- atomic N adsorbed as a layer on the Si-terminated (111) face of NiSi2, θ_N = 5.9 atoms/nm²: r2SCAN+rVV10 on rescaled rev-vdW-DF2 geometries (remark: the same calculation in rev-vdW-DF2 missed its lab check on pure metals; the layer reconstructs the surface, and other reconstructions may be lower) mean adsorption energy per N atom (N taken from gaseous NH3 minus 3/2 H2, negative if exothermic) 1.09 eV